First-principles data

DD-PBE0 on HSE06 geometries run on hexagonal La₂O₃ in No. 164, strontium–aluminum defect pair (SrLa–AlLa), charge 0, spin 1/2, about C1 symmetry, nucleus: Sr with 6 O at 2.39 to 2.81 Å, part of the defect, 5.46 Å from the atom with the most spin (remark: a lower, rearranged state exists) finished: quadrupole coupling eQVzz/h of ⁸⁷Sr = 86.7 MHz, net spin on the atom (in its Voronoi cell) = 0.000 electrons